DFT results

N at the Σ3 (110) twist grain boundary in bcc Mo, interstitial, 2.37 solute atoms per nm²; LAK + Landauer transport (remark: the same calculation in r2SCAN missed its lab check on pure metals' clean boundaries; may not be converged); increase in resistance-area product over the clean boundary 0.192 fΩ m²; AR 0.984 fΩ m²; 1 − T̄ (T̄ = mean electron transmission probability) 52.2 %; Landauer–Büttiker conductance per unit area 0.5311 ×10¹⁵ S/m²